First-principles data

transition-state theory on ωB97M-V//r²SCAN+rVV10 predicts that the reaction O-[C3H9Si]* + Zr(NMe2)4 → O-Zr(NMe2)3* + [C3H9Si]NMe2 (Zr(NMe2)4 = tetrakis(dimethylamido)zirconium) at a full inhibitor layer of (dimethylamino)trimethylsilane (bound by SiMe3(NMe2) + H* → SiC3H9* + C2H7N; 2.8 per nm²), less one molecule per cell, on amorphous SiO2 with 4.1 OH per nm² (1.45 nm² cell, gas at 10 Pa) (remark: not checked against measurements; one patch of a glass that a learned potential made; the slab has a lower form; with estimated vibrations) has a log10 of the rate constant of the reaction from the adsorbed state in s⁻¹ (250 °C) of -10.7.
r2SCAN meta-GGA predicts that the 180° domain wall on (100) in polar orthorhombic (Pca21) HfO2 (with the tetragonal pattern kept and the polar layers shifted by half a cell, at -1% biaxial strain across the polar axis) (remark: not checked against measurements; the cell's two walls differ) has a wall energy of 490.9 mJ/m² and a barrier for the whole wall to move one step (with oxygen staying in its cation tetrahedron) of 9.5 mJ/m².